| crystal | system | functional | remark | result |
|---|---|---|---|---|
| uncovered (0001) face of ruthenium | surface Ru atom (bonded to 9 Ru, and to N and Ti of the adsorbate; 0.1 Å above the adsorbate-free surface's top heavy atom; one of 2 alike) beside the adsorbed product of the step Ti(NMe2)3* → Ti(NMe2)2* + NMe2* (earlier: Ti(NMe2)4 dissociates at its bond to NMe2), coverage 0.99 per nm² | PBEsol ΔSCF on r²SCAN+rVV10 geometries | its lab check passed, but had no case like this; the product may have lower forms | Ru 3d5/2 binding energy (referenced to the Fermi level, calibrated to one measured line) 279.83 eV; ΔBE(Ru 3d5/2) vs. the substrate peak -0.17 eV |
| bare RuAl(110) | surface Ru atom (bonded to 6 Al and 4 Ru, and to 2 C and Ru of the adsorbate; 0.2 Å above the adsorbate-free surface's top heavy atom) beside reacted Ru(EtCp)2 (split into C14H17Ru (on Al and Ru) and H (on Ru)), coverage 1.00 per nm² | RPBE ΔSCF on r²SCAN+rVV10 geometries | its lab check passed, but had no case like this; its calibration, in a metal, may not carry over; other products may be lower | Ru 3d5/2 binding energy (referenced to the Fermi level, calibrated to one measured line) 279.17 eV |